{"formula": "wurtzite GaN with Zr on 6.25% of the cation sites and compensating vacancies on 2.08% of the cation sites", "case": "stress-free, one quasi-random Ga44Zr3N48 cell, lowest unconstrained path found for polarization reversal in 48 formula units", "xc": "LDA", "remark": "not checked against measurements", "switching barrier [meV per formula unit]": 103.3}
{"formula": "wurtzite GaN with Zn on 4.17% of the cation sites and Zr on 4.17% of the cation sites", "case": "stress-free, one quasi-random Ga44Zn2Zr2N48 cell, uniform polarization reversal through the layered hexagonal structure", "xc": "PBEsol", "remark": "not checked against measurements", "switching barrier [meV per formula unit]": 405.5, "energy of the reversed state relative to the start, with the dopants left in place [meV per formula unit]": 1.0, "spontaneous polarization (half the charge switched along c) [μC/cm²]": 131.2}
{"formula": "Al0.67Sc0.33N (wurtzite), Ca content 4.17% and Si content 4.17% of cation sites", "case": "stress-free, one quasi-random Al28Sc16Si2Ca2N48 cell, lowest unconstrained path found for polarization reversal in 48 formula units", "xc": "LDA", "remark": "not checked against measurements", "switching barrier [meV per formula unit]": 58.2}
{"formula": "vacancy-compensated Ca-doped Pca2₁ Hf0.5Zr0.5O2, Ca on 6.25% of cation sites and vacancies on 3.12% of O sites", "case": "stress-free, one quasi-random Hf15Zr15Ca2O62 cell, lowest unconstrained path found for polarization reversal in 32 formula units", "xc": "PBEsol", "remark": "not checked against measurements", "switching barrier [meV per formula unit]": 28.5}
{"formula": "wz-AlN with La on 16.7% of all cation sites, ordered into alternate cation layers along c", "case": "stress-free, Al40La8N48 cell, uniform polarization reversal through the layered hexagonal structure", "xc": "r2SCAN", "remark": "not checked against measurements", "switching barrier [meV per formula unit]": 314.2, "energy of the reversed state relative to the start, with the dopants left in place [meV per formula unit]": 0.0, "spontaneous polarization (half the charge switched along c) [μC/cm²]": 121.7}
{"formula": "polar orthorhombic (Pca21) ZrO2 with Sc on 6.25% of the cation sites and compensating vacancies on 1.56% of the O sites", "case": "(001) film at +2% biaxial strain, one quasi-random Zr30Sc2O63 cell, uniform polarization reversal with oxygen crossing the cation planes, through Pbcm", "xc": "r²SCAN+rVV10", "remark": "not checked against measurements", "switching barrier [meV per formula unit]": 139.3, "energy of the reversed state relative to the start, with the dopants left in place [meV per formula unit]": 1.8, "spontaneous polarization (half the charge switched along c) [μC/cm²]": 69.2}
{"formula": "polar o-phase ZrO2 with Ge replacing 12.5% of the cations plane by plane, in adjacent cation planes normal to its a axis", "case": "stress-free, Zr28Ge4O64 cell, uniform polarization reversal with the polar and spacer layers swapping roles", "xc": "r2SCAN", "remark": "not checked against measurements", "switching barrier [meV per formula unit]": 25.3, "energy of the reversed state relative to the start, with the dopants left in place [meV per formula unit]": 1.1, "spontaneous polarization (half the charge switched along c) [μC/cm²]": 35.0}
{"formula": "polar orthorhombic (Pca21) Hf0.5Zr0.5O2 with In on 12.5% of the cation sites and Ta on 12.5% of the cation sites", "case": "stress-free, one quasi-random Hf12Zr12In4Ta4O64 cell, uniform polarization reversal with oxygen crossing the cation planes, through Pbcm", "xc": "r²SCAN+rVV10", "remark": "not checked against measurements", "switching barrier [meV per formula unit]": 139.8, "energy of the reversed state relative to the start, with the dopants left in place [meV per formula unit]": 1.4, "spontaneous polarization (half the charge switched along c) [μC/cm²]": 68.0}
{"formula": "polar orthorhombic (Pca21) HfO2 with 50% Zr on the cation sites, the dopants filling adjacent cation planes in turn, normal to the b axis", "case": "stress-free, Hf16Zr16O64 cell, uniform polarization reversal through the tetragonal structure", "xc": "r2SCAN", "remark": "not checked against measurements", "switching barrier [meV per formula unit]": 61.6, "energy of the reversed state relative to the start, with the dopants left in place [meV per formula unit]": 0.0, "spontaneous polarization (half the charge switched along c) [μC/cm²]": 51.8}
{"formula": "polar orthorhombic (Pca21) HfO2 with In on 3.12% of the cation sites and Nb on 3.12% of the cation sites", "case": "stress-free, one quasi-random Hf30InNbO64 cell, uniform polarization reversal with oxygen crossing the cation planes, through Pbcm", "xc": "r2SCAN", "remark": "not checked against measurements", "switching barrier [meV per formula unit]": 177.2, "energy of the reversed state relative to the start, with the dopants left in place [meV per formula unit]": 0.0, "spontaneous polarization (half the charge switched along c) [μC/cm²]": 69.5}
{"formula": "vacancy-compensated Sr-doped Pca2₁ HfO2, Sr on 3.12% of cation sites and vacancies on 1.56% of O sites", "case": "(001) film at -3% biaxial strain, one quasi-random Hf31SrO63 cell, lowest unconstrained path found for polarization reversal in 32 formula units", "xc": "r2SCAN", "remark": "not checked against measurements; the path passes a structure below both polar states", "switching barrier [meV per formula unit]": 30.1}
{"formula": "polar orthorhombic (Pca21) HfO2 with Sn on 12.5% of the cation sites", "case": "stress-free, one quasi-random Hf28Sn4O64 cell, uniform polarization reversal with the polar and spacer layers swapping roles", "xc": "r2SCAN", "remark": "not checked against measurements", "switching barrier [meV per formula unit]": 25.5, "energy of the reversed state relative to the start, with the dopants left in place [meV per formula unit]": 0.2, "spontaneous polarization (half the charge switched along c) [μC/cm²]": 46.7}
{"formula": "polar orthorhombic (Pca21) ZrO2 with Ga on 6.25% of the cation sites and Nb on 6.25% of the cation sites", "case": "stress-free, one quasi-random Zr28Ga2Nb2O64 cell, uniform polarization reversal with oxygen crossing the cation planes, through Pbcm", "xc": "r²SCAN+rVV10", "remark": "not checked against measurements", "switching barrier [meV per formula unit]": 119.8, "energy of the reversed state relative to the start, with the dopants left in place [meV per formula unit]": 3.7, "spontaneous polarization (half the charge switched along c) [μC/cm²]": 72.6}
{"formula": "wurtzite AlN containing 33.3 at.% lutetium relative to total cations", "case": "stress-free, one quasi-random Al32Lu16N48 cell, uniform polarization reversal through the layered hexagonal structure", "xc": "PBEsol", "remark": "not checked against measurements", "switching barrier [meV per formula unit]": 130.6, "energy of the reversed state relative to the start, with the dopants left in place [meV per formula unit]": 1.8, "spontaneous polarization (half the charge switched along c) [μC/cm²]": 108.0}
{"formula": "wurtzite Al0.67Sc0.33N containing 8.33 at.% lanthanum relative to total cations", "case": "(0001) film at 0% biaxial strain, one quasi-random Al28Sc16La4N48 cell, lowest unconstrained path found for polarization reversal in 48 formula units", "xc": "LDA", "remark": "not checked against measurements", "switching barrier [meV per formula unit]": 61.0}
{"formula": "vacancy-compensated Be-doped Pca2₁ HfO2, Be on 6.25% of cation sites and vacancies on 3.12% of O sites", "case": "stress-free, one quasi-random Hf30Be2O62 cell, lowest unconstrained path found for polarization reversal in 32 formula units", "xc": "LDA", "remark": "not checked against measurements", "switching barrier [meV per formula unit]": 37.2}